DFT results

With PBEsol, we obtain for AgIn4(001) surface in I4/m, #87 (7.3 Å thick) (remark: doubtful: the cell's symmetry or starting geometry may have kept it from a lower structure) a work function of 4.12 eV.

With SevenNet-0 (machine-learned potential), we obtain for ordered Ti3Fe2Al0.5In0.5 in I4/mmm, #139 a G_VRH of 23.10 GPa, an E_Hill of 64.97 GPa, a maximum zone-centre phonon frequency ω_max of the modelled cell of 274.4 cm⁻¹, a mixing energy relative to Ti3Fe2Al and Ti3Fe2In in the P4/mmm structure of 17.06 meV per atom, a Hill-averaged Poisson ratio of 0.406 and a longitudinal wave speed cL in a polycrystal of 4.910 km s⁻¹.

With PBEsol+DMFT, we obtain for sodium iron trifluoride(100) surface in Pnma, #62 (5.7 Å thick) a max. long-lived d moment (PM state) of 3.912 μB and a maximum instantaneous local moment of a d shell of 3.923 μB.

With r2SCAN+rVV10, we obtain for K2MnSe2 in Ibam, #72 (remark: not the ground state) a largest local magnetic moment (spin contribution) of 4.415 μB.

With rVV10, we obtain for an ultrathin sheet of TaMoTe4 in Pmn21, #31 (1-layer slab) a work function of 4.96 eV.

With mBEEF, we obtain for LaYCu2 in P4/mmm, #123 an average DOS within approximately ±0.4 eV of the Fermi level of 0.717 states/eV per atom.

With PBEsol, we obtain for Zn replacing Pd (next to 2 In and 10 Pd) in Pd5In in R32, #155 (1 in every 20 substituted) a substitutional energy of -0.80 eV.

Calculations on S replacing Cl in LiH2OCl in Pmma, #51 (1 in every 8 substituted) with r²SCAN yield a total magnetic moment per cell of 1 μB and a largest local magnetic moment (spin contribution) of 0.543 μB.